Calculated properties

ZrAgAl (space group F-43m) / r2SCAN / calculated E_gap 0.09 eV